{"compound": "methylated a-SiO₂ representing SiOCH, with surface densities of 2.8 nm⁻² for Si-CH₃ and 1.4 nm⁻² for OH", "system": "reaction OH* + AcOH → OAc* + H2O (AcOH = acetic acid), 1.45 nm² cell, gas at 10 Pa", "method": "transition-state theory on HSE06-D3(BJ)//r2SCAN+rVV10", "remark": "r2SCAN+rVV10 missed its lab check on sticking probabilities; a lower, reacted state exists; one patch of a glass that a learned potential made; the slab may have a lower form", "lg(r_net / s⁻¹) per site, competing pathways excluded, T = 150 °C": -1.7, "lg(r_net / s⁻¹) per site, competing pathways excluded, T = 250 °C": -1.6, "lg(r_net / s⁻¹) per site, competing pathways excluded, T = 350 °C": -1.5, "lg(r_net / s⁻¹) per site, competing pathways excluded, T = 450 °C": -1.5}